Simulation summary

Crystal	Symmetry	System	measured	Method	Remark	Result
tetragonal Ir₂RhCo₄Ni intermetallic	P4/mmm	-	-	DFT-r2SCAN	-	density of states within about 0.4 eV of the Fermi level 0.929 states/eV per atom; spin polarisation near the Fermi level -47.98 %; largest spin moment on one atom 2.167 μB
trigonal ZrHf₃C₂S₂	P3m1	neutral sulfur on the carbon site (S_{C}) (next to 3 Hf and 3 Zr), 32-atom host supercell	-	DFT-r2SCAN	-	density of states within about 0.4 eV of the Fermi level 0.273 states/eV per atom
Mg4MnNi7	Cmm2	close pair	-	DFT-r2SCAN	doubtful	spin polarisation near the Fermi level -9.64 %; net spin moment of the cell 9.586 μB
rhombohedral Ta₆Nb intermetallic	R3̄	(101̄1)-oriented surface, 8.2 Å slab	-	vdW-DF	-	work function 3.6 eV
In3AlAs2Sb2	Amm2	neutral Sb vacancy, 32-atom cell, from the pure elements	-	SevenNet-l3i5 (machine-learned potential)	-	defect formation energy 1.7 eV
tetragonal MgSnBi₂ intermetallic	I4̄2d	lead atom occupying a tin lattice site (Pb_{Sn}), 10% Pb doping	-	DFT-PBEsol	-	lattice constant a 6.737 Å; lattice constant c 13.21 Å; mean distance from the doped site to its 4 nearest neighbours 2.987 Å; change in volume per atom 0.486 %
wurtzite CdO	P63mc	-	CdO (monteponite, Fm-3m): bulk modulus = 148 GPa (isothermal)	DFT-r2SCAN	-	bulk modulus 100 GPa
orthorhombic Sr₆Zn₅Al intermetallic	Cmmm	-	-	OFR2	-	calculated band gap 0.0 eV
orthorhombic Rb₄O₈I₃Cl	Imm2	-	-	DFT-r2SCAN	-	mean electron mass 0.54 m_e
orthorhombic MgSrBaS₂Br₂	Cmcm	-	-	AM05	doubtful	hole mass (harmonic mean over directions) 0.753 m_e
Cs2UO2Cl4	C2/m	N substituting for O, 25% N	-	DFT-HSE06	doubtful	calculated widest gap near the Fermi level 2.003 eV
rhombohedral ZnMg₃Si₂O₈	R3̄m	nitrogen atom occupying an oxygen lattice site (N_{O}) (3-fold site), 1 of 16 replaced	-	r²SCAN+D3(BJ)-ATM	-	net spin moment of the cell 1 μB; largest spin moment on one atom 0.550 μB